Simulation summary

A Cu(Fe) center (site 2 of 2) in beta-FeSi2 (1 of 8 replaced) was studied in r2SCAN meta-GGA, where its length of lattice vector a equals 9.975 Å, its lattice parameter b equals 7.732 Å, its unit cell dimension c equals 7.788 Å, its mean dopant-site bond length (CN = 8) equals 2.389 Å and its change in cell volume per atom equals 2.392 %.

Rb substituting for K in KNbO3 in Amm2 (1 in 6) was studied in r2SCAN meta-GGA, where its length of lattice vector a equals 3.969 Å, its lattice parameter b equals 5.737 Å, its unit cell dimension c equals 5.767 Å, its mean dopant-site bond length (CN = 12) equals 2.871 Å and its change in cell volume per atom equals 0.903 %.